Calculated properties

With PBE+D3(BJ), we obtain for ordered Ge0.5Si0.5C (P-6m2, No. 187) (-0.5% axial strain in the [0001] direction) (remark: without LO-TO splitting) a highest zone-center phonon frequency of 921 cm⁻¹.